Computed values

When the HF/H3PO4-driven aqueous cleavage of the Si-N bond in the SiO_xN_y model cluster Si(OSiH3)2(NH2)-NHSiH3 (associative mechanism, 3 additional explicit waters, preformed etchant complex at 1 mol/L) is calculated with ωB97M-V/SMD//B3LYP-D4 (remark: this method missed its lab check), the Gibbs energy of the reactant complex relative to the separated reactants (25 °C) is 2.7 kJ/mol, the Gibbs energy of the first transition state relative to the separated reactants (Si-O forms, 25 °C) is 9.6 kJ/mol, the Gibbs energy of the first intermediate relative to the separated reactants (adduct, 25 °C) is -20.4 kJ/mol, the Gibbs energy of the second transition state relative to the separated reactants (2 H transfers, 25 °C) is 3.3 kJ/mol, the Gibbs energy of the second intermediate relative to the separated reactants (adduct, 25 °C) is -24.2 kJ/mol and the Gibbs energy of the third transition state relative to the separated reactants (Si-F forms and H transfer, 25 °C) is 9.0 kJ/mol. When the reaction BCl3 → BCl2* + Cl* (dissociative adsorption) on Co(0001) clean surface (0.84 nm² supercell) is calculated with r2SCAN+rVV10 (remark: this method missed its lab check on barriers), the activation barrier (from the adsorbed state) is 0.03 eV, the transition-state energy (relative to the separated reactants) is -1.42 eV, the reverse barrier is 0.65 eV and the overall barrier (largest rise from any state to a later one) is 0.03 eV. We ran RPBE on Be transport along the coincidence interface of Rh(111) with α-Al2O3(0001), Al-terminated (3:1 supercell match, relative rotation 30°, with the strain (-2.2% and -2.2%) applied to Al2O3) (remark: the same calculation in r2SCAN missed its lab check; an idealized interface; the cell's two interfaces act on each other across the thin layer) and found that its energy of the substitutional Be above the most stable state of Be there is 1.37 eV and its energy of the Be interstitial or interstitialcy above the most stable state of Be there is 0.00 eV. When an O atom (bonded to 3 In; 3.45 Å from the defect) at an O vacancy holding two H (charge +2; as one H on metal and a hydroxyl; the missing O was bonded to 3 In; nearest metals In at 2.2 Å, In at 2.3 Å, In at 2.4 Å, In at 3.2 Å and In at 3.2 Å) in In2O3 in the amorphous state is calculated with DFT (r2SCAN) (remark: not checked against measurements; a learned potential made the glass; without the cell's charged background, about 0.2 eV higher per unit of positive charge; with the core hole its sign may differ), the initial-state O 1s binding-energy shift (relative to its element's mean in the defect-free film) is 0.08 eV and the initial-state O 1s binding-energy shift (relative to the same atom without the defect) is 0.28 eV. When the second saddle point along the reaction path for Si–O bond rupture by HF in water-solvated Si(OH)2F-OSi(OH)3 (cluster model for SiO2) (2 further explicit waters, etchant at 1 mol/L, associative path; at this point: H transfer) is calculated with ωB97M-V/SMD//B3LYP-D4, the Si-O Wiberg bond order (bond to the leaving group) is 0.44, the intrinsic atomic orbital charge on the central Si is 1.97 e and the intrinsic atomic orbital charge on the leaving O is -0.93 e. When Pd_i diffusion in Ni3Si (space group Pm-3m, No. 221) is calculated with DFT (r2SCAN), the Bader charge of Pd (at the transition state) is -1.01 e, the magnetic moment of Pd (at the transition state) is 0.09 μB, the relaxation volume (at the transition state) is 27.5 Å³, the shortest Pd-Ni distance (at the transition state) is 2.21 Å and the shortest Pd-Si distance (at the transition state) is 2.23 Å. We ran HSE06 (partly with r2SCAN force constants) + T-matrix and Boltzmann transport on Hf on Si's site in beta-Si3N4 (space group P63/m) (charge -2, no free-carrier scattering, averaged over directions) (remark: the same calculation in r2SCAN missed its lab check on dopants that give free carriers; the defect's scattering is probably a little low; this method makes the pure crystal's conductivity far too high; a defect's relative effect may be much too large) and found that its threshold defect concentration (lowering the lattice thermal conductivity at 300 K by 10%) is 1.2e+18 cm⁻³ and its threshold defect concentration (lowering the lattice thermal conductivity at 300 K by 50%) is 1.9e+19 cm⁻³. We ran HSE06 on r2SCAN geometries on an O atom (bonded to 1 In, 1 Ga and 2 Zn; to 1 In, 1 Ga and 1 Zn without the defect; 3.79 Å from the defect) at interstitial H (charge -1; as a hydroxyl; nearest metals Zn at 2.3 Å, Zn at 2.7 Å, Zn at 2.7 Å, Ga at 2.8 Å and In at 2.8 Å) in a-In–Ga–Zn–O with cation ratio In:Ga:Zn = 1:1:4 (remark: such values missed their lab check; a learned potential made the glass; metals trap two of the electrons, and in HSE06 such forms are almost never as stable as charge +1; includes a lasting rearrangement of the glass) and found that its quadrupole coupling C_Q of ¹⁷O is -2.66 MHz.